- polar orthorhombic (Pca21) Hf0.5Zr0.5O2 with Ho on 12.5% of the cation sites and compensating vacancies on 3.12% of the O sites, stress-free, one quasi-random Hf14Zr14Ho4O62 cell, single domain, axis 1 the long one and 3 along the polarization as counted from fluorite: r2SCAN meta-GGA (remark: not checked against measurements; functionals disagree widely) piezoelectric constant e33 -0.56 C m⁻²
- Fe-doped wurtzite AlN with Fe on 8.33% of cation sites, zero stress, single Al44Fe4N48 SQS, monodomain state: DFT (PBEsol) (remark: not checked against measurements; the gap is narrow, which makes responses unsure) piezoelectric constant e33 1.52 C m⁻², piezoelectric constant e31 -0.61 C m⁻², piezoelectric constant e15 -0.31 C m⁻², e31,eff of a substrate-clamped thin film -1.11 C m⁻²
- Pca2₁ Hf0.5Zr0.5O2 with 6.25% Pr on cation sites, compensated by vacancies on 1.56% of O sites, zero stress, single Hf15Zr15Pr2O63 SQS, single domain, axis 1 ∥ long axis, axis 3 ∥ P (fluorite reference): r2SCAN+rVV10 (remark: not checked against measurements) piezoelectric constant e33 -1.60 C m⁻², piezoelectric constant e31 -1.56 C m⁻², piezoelectric constant e32 -1.75 C m⁻², piezoelectric constant e15 -0.26 C m⁻², piezoelectric constant e24 0.64 C m⁻²
- HfO2 (polar orthorhombic, No. 29) doped with V on 12.5% of cation sites and N on 6.25% of anion sites, zero stress, single Hf28V4O60N4 SQS, single domain, axis 1 ∥ long axis, axis 3 ∥ P (fluorite reference): r2SCAN+rVV10 (remark: not checked against measurements) piezoelectric constant e33 -1.99 C m⁻², piezoelectric constant e31 -2.97 C m⁻², piezoelectric constant e32 -1.62 C m⁻², piezoelectric constant e15 -0.51 C m⁻², piezoelectric constant e24 0.51 C m⁻²
- Pca2₁ Hf0.75Zr0.25O2 with 3.12% Mg on cation sites, compensated by vacancies on 1.56% of O sites, zero stress, single Hf23Zr8MgO63 SQS, single domain, axis 1 ∥ long axis, axis 3 ∥ P (fluorite reference): DFT-LDA (remark: not checked against measurements) piezoelectric constant e33 -1.39 C m⁻², piezoelectric constant e31 -1.05 C m⁻², piezoelectric constant e32 -1.39 C m⁻², piezoelectric constant e15 -0.15 C m⁻², piezoelectric constant e24 0.71 C m⁻²
- polar orthorhombic (Pca21) Hf0.5Zr0.5O2 with Ti on 12.5% of the cation sites, one Hf14Zr14Ti4O64 quasi-random supercell as a single-domain (111) film, equibiaxial strain of -2%, Voigt axes set with 1 on the long axis and 3 on the polarization vector counted from the fluorite structure: DFT-LDA (remark: not checked against measurements) piezoelectric constant e33 -2.12 C m⁻², piezoelectric constant e31 -1.29 C m⁻², piezoelectric constant e32 -1.85 C m⁻², piezoelectric constant e15 -0.21 C m⁻², piezoelectric constant e24 0.91 C m⁻²
- ZrO2 (polar orthorhombic, No. 29) doped with Y on 3.12% of cation sites and H on 1.56% of anion sites, zero stress, single Zr31YO63H SQS, single domain, axis 1 ∥ long axis, axis 3 ∥ P (fluorite reference): HSE06 hybrid DFT (remark: not checked against measurements) piezoelectric constant e33 -1.33 C m⁻², piezoelectric constant e31 -1.88 C m⁻², piezoelectric constant e32 -1.74 C m⁻², piezoelectric constant e15 -0.30 C m⁻², piezoelectric constant e24 0.62 C m⁻²
- Be-doped wurtzite Zn0.67Mg0.33O with Be on 4.17% of cation sites, zero stress, single Zn30Mg16Be2O48 SQS, monodomain state: r2SCAN+rVV10 (remark: not checked against measurements) piezoelectric constant e33 1.44 C m⁻², piezoelectric constant e31 -0.65 C m⁻², piezoelectric constant e15 -0.48 C m⁻², e31,eff of a substrate-clamped thin film -1.44 C m⁻²